First-principles data

- w-aluminium nitride, scandium at the aluminum position next to the nitrogen self-interstitial, charge +2, spin 1/2, about Cs symmetry, nucleus: N with 3 Al at 1.86 to 1.91 Å and 1 Sc at 2.02 Å, 2.8 Å from the atom with the most spin, mean of 2 alike: HSE local p-channel spin population (PAW-sphere projection) 0.013 electrons
- theta-aluminium oxide (C2/m, No. 12), fluorine at the oxygen position next to fluorine at the oxygen position, charge -1, spin 1/2, on the O site with 3 Al at a mean 1.83 Å and the O site with 3 Al at a mean 1.79 Å, about C1 symmetry, nucleus: O with 3 Al at 1.79 to 1.84 Å, 3.36 Å from the atom with the most spin: HSE local p-channel spin population (PAW-sphere projection) 0.017 electrons
- monoclinic hafnium dioxide (P2₁/c, No. 14), palladium at the hafnium position, charge -3, spin 1/2, about C1 symmetry, nucleus: O with 3 Hf at 2.11 to 2.16 Å and 1 Pd at 2.26 Å, 2.26 Å from the atom with the most spin: HSE local p-channel spin population (PAW-sphere projection) 0.056 electrons